Calculated properties

The etch step Cl2(g) → Cl (on 1 Al) + Cl (on 1 O) (Cl2 breaking its Cl-Cl bond) on bare (1-102)-oriented α-Al2O3 surface (cell area 1.22 nm²) was studied in r2SCAN+rVV10 (remark: charges from the smooth valence density), where its Bader charge of the reacting Al atom at the transition state equals 2.50 e and its Bader charge of the reacting O atom at the transition state equals -1.32 e.
Within r2SCAN meta-GGA, a Ga atom (bonded to 5 O; 3.53 Å from the defect) at an O vacancy holding one H (charge +1; as H on metal; the missing O was bonded to 1 In, 2 Ga and 1 Zn; nearest metals Ga at 1.8 Å, Zn at 2.1 Å, Ga at 2.3 Å, In at 2.4 Å and Ga at 3.5 Å) in amorphous oxide with a metal composition of In:Ga:Zn = 1:4:1 (remark: such values missed their lab check; a learned potential made the glass) is found to have a gallium-71 quadrupolar coupling C_Q of 11.4 MHz and an asymmetry parameter η of the electric field gradient tensor of 0.28.
Within r2SCAN with HSE06 band edges, Se incorporated on the As sublattice in ordered AlSb0.125As0.875 [F-43m, #216] (ordered alloy, 24g site with 4-fold Al coordination, mean Al distance 2.47 Å, growth regime giving the lowest formation energy, Se and As chemical potentials of -1.68 and -1.25 eV referenced to the elemental phases) (remark: not checked against measurements) is found to have a formation energy in the +1 charge state with the Fermi level at the valence band maximum of -0.76 eV, a formation energy in the -1 charge state with the Fermi level at the valence band maximum of 3.06 eV and a midgap formation energy of 0.07 eV.
Within RPBE//rev-vdW-DF2, SiH2I2* dissociation to SiHI2* and H* on the Co/Si-terminated CoSi(100) surface at a preadsorbed Cl coverage of 8.5 nm⁻² (supercell area of 1.17 nm²) (remark: the layer rearranges into a higher form than its reference, and a lower one may exist) is found to have a transition-state energy referenced to the vapour-phase reactant of 3.37 eV.
Within r2SCAN+rVV10//rev-vdW-DF2, the reaction Ru(chd)(CO)3* → Ru(cyclo[CH2CHCHCHCHCH])(CO)3* + H* on Al-terminated RuAl(100) precovered with 22.3 Ru per nm² (1.61 nm² cell, chd: 1,3-cyclohexadiene) (remark: the same calculation in rev-vdW-DF2 missed its lab check on clean surfaces' barriers; the surface itself rearranges; may include the slab's own magnetism; the layer rearranges into a higher form than its reference, and a lower one may exist; an adsorbate's ring lies on the surface, and has nearly left its metal; it may split as it lands; the program warned about an electronic state; the search may have missed a lower arrangement of the layer; further bonds break past the saddle) is found to have a forward activation barrier from the adsorbed reactant of 0.29 eV.
Within DD-RSH-CAM + a hydrogenic model with r2SCAN's band mass, Zr incorporated on the Pb sublattice in galena (lead sulfide) [Fm-3m, #225] (remark: spin-orbit coupling matters here, and is left out; less sure for a partly filled d or f shell; this method missed its lab check) is found to have a charge-state transition level (+/2+) referenced to the VBM of 0.59 eV, a charge-state transition level (+/2+) under the CBM of 0.00 eV, a charge-state transition level (0/+) referenced to the VBM of 0.59 eV and a donor ionization energy (0/+) of 0.00 eV.
Within HSE06 hybrid DFT, Hf on Ga's site in zinc-blende GaAs [F-43m] (charge 0, spin 1/2, about D2 symmetry, nucleus: Ga with 4 As at 2.44 to 2.45 Å, 8.04 Å from the atom with the most spin, mean of 4 alike) (remark: the isotropic part lacks core polarization) is found to have a principal value of A(⁶⁹Ga) closest to zero of 9.53 MHz, a gallium-69 hyperfine parameter along the principal axis of second-strongest coupling of 9.64 MHz and a gallium-69 hyperfine parameter along the principal axis of strongest coupling of 10.7 MHz.
Si on In's site next to a vacancy of P in zinc-blende InP [F-43m] (charge +1, spin 1/2, about Cs symmetry, nucleus: P with 4 In at 2.55 to 2.57 Å, 6.27 Å from the atom with the most spin) was studied in DD-PBE0 on HSE06 geometries, where its spin density integrated over the atom's Voronoi cell equals 0.019 electrons.
Within r2SCAN with HSE06 band edges + a polaron self-interaction correction, W incorporated on the Ti sublattice in rhombohedral barium titanate (remark: spin-orbit coupling matters here, and is left out; less sure for a partly filled d or f shell; the host's gap is unsure) is found to have a charge-state transition level (+/2+) referenced to the VBM of 3.29 eV and a charge-state transition level (+/2+) under the CBM of 0.67 eV.
Within PBE0-D3(BJ) on r2SCAN+rVV10 geometries, one He atom in amorphous silicon nitride with excess silicon and 13 at.% incorporated H (SiN:H, simulated as Si52N56H16) (at one cell's bottleneck, in a ring of 6 Si and 4 N atoms, centred 1.85 Å from the nearest atom of the undisturbed glass, closest contact He to N 2.12 Å) (remark: not checked against measurements; the glass is a bond-switching model) is found to have an energy barrier for permeation from the gas phase to the highest saddle point on the most favourable path through the glass of 1.14 eV and an activation energy for diffusion, from the most stable site to the top of the easiest path through the glass of 1.17 eV.
The band of the Si-O stretch of OH bonded to Hf and Si (one mode per cell) at the reacting site after the step O-H* + Hf(OMe)4 → O-Hf(OMe)3* + MeOH on α-cristobalite SiO2(101) with 4.9 single silanols per nm² (1.6 nm² cell) was studied in r2SCAN+rVV10 (remark: not checked against measurements; the product may have lower forms), where its absolute IR intensity A per cell (E-field perpendicular to the surface) equals 44 km/mol.
A C atom (in C2H6N; bonded to 3 H and N; one of 2 alike) of reacted HfCp(NMe2)3 (split into C9H17HfN2 (on O) and C2H6N (on Sn)) on bare rutile SnO2(110) (coverage 0.78 per nm²) was studied in HSE06 ΔSCF on r2SCAN+rVV10 geometries (remark: not checked against measurements; other products may be lower), where its C 1s BE shift with respect to C attached to 3 H and one N in the free CpHf(NMe2)3 molecule equals 0.23 eV.
Within ωB97M-V with measured sublimation enthalpies, the reaction of W(CO)6 gas with 6 HCOOH gas to form solid tungsten, 6 CO2(g), 6 CO(g) and 6 H2(g) (remark: this method missed its lab check) is found to have a ΔrH(298 K) of 1.80 eV.
a single In adatom at a close-packed step of Cu(100) was studied in transition-state theory on PBEsol with r2SCAN+rVV10's prefactor (remark: the same calculation in r2SCAN+rVV10 missed its lab check on barriers), where its single-path hop rate of a step-attached adatom along the step foot at 25 °C equals 1.7e+09 s⁻¹, its single-path hop rate of a step-attached adatom along the step foot at 100 °C equals 7e+09 s⁻¹, its single-path hop rate of a step-attached adatom along the step foot at 250 °C equals 3.4e+10 s⁻¹ and its single-path hop rate of a step-attached adatom along the step foot at 400 °C equals 8.3e+10 s⁻¹.
The etch step *AsH + HF(g) → F (on 1 Ga) + *AsH-H (HF splitting its H-F bond; once the site has reacted with 1 HF) on clean In0.5Ga0.5As(110) (cell area 1.46 nm²) was studied in RPBE//r2SCAN+rVV10 (remark: not checked against measurements; a lower path may exist; the alloy is an ordered stand-in), where its forward barrier from the adsorbed state equals 1.26 eV, its saddle-point energy relative to the separated-reactant asymptote equals 0.67 eV and its backward barrier equals 0.22 eV.
A C atom (bonded to 2 H, N and C; C-N 1.52 Å, C-C 1.52 Å; one of 3 alike) of intact adsorbed SiH2(NEt2)2 on pristine (0001) facet of β-phase Si3N4 (surface coverage 0.67 nm⁻²) was studied in r2SCAN+rVV10 (remark: the surface is metastable, as it has a lower form; partly dissociated, with a bond stretched by over 18%; at best metastable, as a reacted form is lower), where its bond distance R(C–H) equals 1.09 angstrom and its height h above the top non-H atom of the adsorbate-free slab equals 2.5 angstrom.
Ir incorporated on the Ge sublattice in tetragonal germanium dioxide (μ_tot(q = +1) = 2 μB, μ_tot(q = 0) = 1 μB) was studied in r2SCAN + one-dimensional multiphonon theory with HSE06 coupling (remark: other routes probably dominate; such values missed their lab check badly, and real capture can be far faster), where its electron trapping cross-section at 300 K, direct multiphonon mechanism, trap charge +1 before capture equals 6.7e-24 cm².
Within RPBE on r2SCAN geometries, Fe diffusion by exchange with a vacancy in Ti5Si3 (pentatitanium trisilicide) [P63/mcm, #193] (occupying the Ti lattice site, associated with a missing Ti atom) is found to have a Fe magnetic moment in the lowest-energy configuration of 1.61 Bohr magnetons.
Within HSE06 band edges on the r2SCAN+rVV10 line-up, a short-circuited Mo(110)/wurtzite Al0.67Sc0.33N(0001)/Mo(110) capacitor (8 cation planes thick, ordered alloy with zigzag chains of the rarer cation, bcc Mo strained to fit the film, single domain, with Mg in place of all the outermost cations at its top interface, polarized away from the top interface) (remark: this method missed its lab check) is found to have an electron injection barrier at the electrode from which the polarization points away of 2.01 eV, an electron Schottky barrier height with polarization pointing toward the interface of 1.66 eV, a hole SBH at the interface on the tail side of the polarization vector of 2.09 eV and a hole barrier height for polarization directed toward the interface of 2.45 eV.
Within DFT (PBEsol), Au-vacancy-assisted migration of Au-site Ta in face-centered cubic gold (path: the lowest for long-range travel) is found to have an activation energy for migration of 1.92 eV.
The reaction NH2* + MeOH → OMe* + NH3 (surface group's replacement) on amorphous Si2N2O with 1.7 NH2, 3.4 OH and 3.4 NH per nm² (1.18 nm² cell) was studied in transition-state theory on r2SCAN+rVV10 (remark: not checked against measurements; its edge-sharing tetrahedra may be unusually reactive; one patch of a glass that a learned potential made), where its log10 of the gas-surface reaction rate per available site (s⁻¹) at a reactant partial pressure of 1 Torr and 100 °C equals -2.9, its log10 of the gas-surface reaction rate per available site (s⁻¹) at a reactant partial pressure of 1 Torr and 200 °C equals -2.0, its log10 of the gas-surface reaction rate per available site (s⁻¹) at a reactant partial pressure of 1 Torr and 300 °C equals -1.5 and its log10 of the gas-surface reaction rate per available site (s⁻¹) at a reactant partial pressure of 1 Torr and 400 °C equals -1.0.
Within B3LYP-D4/C-PCM, the second transition state in the aqueous cleavage of the Si-Si bond of SiH(SiH3)2-SiH3 (a cluster model of silicon) by OH⁻ (6 further explicit waters, etchant at 1 mol/L, associative path; at this point: Si-Si breaks) is found to have an interatomic distance r(Si-Si) for the bond to the departing group of 3.057 angstrom and an unsigned wavenumber of the imaginary mode of 71 cm⁻¹.
The reaction Si-O + NH3 → Si-NH2 + H-O of one molecule with one Si-O bond in a-CaMgSi2O6 (at one 1.62 Å bond picked for a low transition state, with the attacked Si bonded to 4 O, and the leaving O to 1 Si, 2 Mg and 1 Ca at angles of 77°, 96° and 147° to the bond) was studied in transition-state theory on r2SCAN+rVV10 (remark: not checked against measurements; a learned potential made the glass; other bonds change too; the search is unsure in glasses with a metal; the highest of 3 saddles; includes the molecule's move from another atom, where it may react more easily; rough, as the saddle's unstable mode wasn't resolved; the attacked bond doesn't fully break; no tunnelling or back reaction), where its log₁₀ of the elementary-step rate constant in s⁻¹ once the molecule has reached the bond, at 400 °C equals 1.9 and its log₁₀ of the elementary-step rate constant in s⁻¹ once the molecule has reached the bond, at 900 °C equals 6.7.
Within r2SCAN+rVV10//rev-vdW-DF2, the reaction W(cyclo[CCHCHCHCHCH])* → W* + cyclo[CCHCHCHCHCH]* on Si-terminated tetragonal WSi2(112) precovered with 14.5 Si per nm² (1.24 nm² cell) (remark: this method puts whole depositions too far uphill; the surface itself rearranges; the layer rearranges into a higher form than its reference, and a lower one may exist; an adsorbed state may be short-lived; the layer rearranges into a lower form than its reference; the search may have missed a lower arrangement of the layer) is found to have a ΔE of reaction with adsorbates at infinite separation of -0.26 eV.
Within DD-r2SCAN, Fe incorporated on the Ti sublattice in anatase titanium dioxide (μ_tot(q = +2) = 4 μB, μ_tot(q = +1) = 3 μB) (remark: the same atoms are lower as another defect; the spin is unsure) is found to have a configuration-coordinate difference ΔQ between the q = +2 and q = +1 equilibrium geometries of 2.20 amu^½ Å and a max. atomic displacement, +2/+1 of 0.22 angstrom.
the gas-phase dissociation TeCl(NiPr2) → TeCl + NiPr2 was studied in B2GP-PLYP-D3(BJ)//ωB97X-D3(BJ) (remark: not checked against measurements), where its D_0 equals 2.06 eV.
Within r2SCAN meta-GGA, a Zn atom (neighbours O at 2.01, 2.02, 2.04 and 2.07 Å; H at 1.69 Å; nearest metal Ga at 2.76 Å; 1.69 Å from the defect) at interstitial H (charge -1; as H on metal; nearest metals Zn at 1.7 Å, Ga at 1.7 Å, Zn at 2.5 Å, Zn at 2.9 Å and Zn at 3.1 Å) in amorphous In-Ga-Zn oxide (In:Ga:Zn = 1:3:6) (remark: such values missed their lab check; a learned potential made the glass; usually not the lowest form at this charge) is found to have a ⁶⁷Zn NQCC (C_Q) of 12.1 MHz and an asymmetry parameter η of the electric field gradient tensor of 0.45.
Within r2SCAN+rVV10, one Re atom on a substrate-free 1T-PtS2 single layer with an isolated S vacancy in the upper atomic plane of S (relaxed adsorption geometry, approach from above, periodic sheet of 47 atoms) is found to have a highest occupied eigenvalue aligned to the electrostatic vacuum potential on the atom's side of -6.44 eV and a bottom empty electronic level, measured from the vacuum level on the side where the atom sits of -4.39 eV.
gaseous YCp2H (name: bis(cyclopentadienyl)hydridoyttrium) was studied in binary-encounter-Bethe (BEB) theory on G0W0 levels//ωB97X-D3(BJ) (remark: not checked against measurements), where its electron-impact ionisation rate coefficient for Maxwellian electrons at kT = 2 eV equals 1.6e-15 m³/s, its electron-impact ionisation rate coefficient for Maxwellian electrons at kT = 3 eV equals 9.9e-15 m³/s, its electron-impact ionisation rate coefficient for Maxwellian electrons at kT = 5 eV equals 5.2e-14 m³/s and its electron-impact ionisation rate coefficient for Maxwellian electrons at kT = 10 eV equals 2.3e-13 m³/s.
Re incorporated on the Ga sublattice in InGaZnO4 (IGZO) [P2/m, #10] (Ga and Zn ordered in rows, charge +1, spin 3/2, about C1 symmetry, nucleus: Re with 5 O at 1.92 to 2.09 Å, part of the defect and with the most spin) was studied in HSE06 hybrid DFT (remark: transition-metal guests' couplings missed their lab check; the orbital term is left out, and may be large), where its anisotropic ¹⁸⁷Re hyperfine constant b (A∥ = a + 2b) equals -23.2 MHz.
N-doped InSb (F-43m, 9.0×10²⁰ cm⁻³, 6.25% of Sb sites substituted) (periodic dopant array, charge state q = 0, cell fixed to the undoped r2SCAN+rVV10 lattice, no SOC) was studied in TASK on r2SCAN geometries (remark: not checked against measurements; the doped cell's gap is inverted; the doped cell is a semimetal), where its VBM shift upon doping, with host-core alignment equals -0.091 eV, its fraction of spectral weight preserved at the valence band edge equals 86 %, its projection of the VBM state onto N equals 2.1 %, its CBM shift upon doping, with host-core alignment equals -0.846 eV, its CBM spectral weight equals 69 % and its N-projected weight of the conduction-band edge equals 5.1 %.
AlSb (space group F-43m) doped with O to 1.1×10²¹ cm⁻³ (6.25% substitution of Sb) (periodic array of neutral dopants, undoped r2SCAN+rVV10 lattice, site symmetry 3m, no SOC) was studied in HSE06 on r2SCAN geometries (remark: not checked against measurements), where its L-valley offset from the conduction band edge in the undoped material equals 0.191 eV and its energy of the zone-centre electron valley measured from the conduction-band edge, without doping equals 0.524 eV.